Calculations on trigonal LiYTe2 [P3m1] with DD-r²SCANH yield a computed energy gap of 2.27 eV. Calculations on MnFeSi4 [P4/mmm] with r2SCAN yield a volume per atom of 12.5 A^3/atom.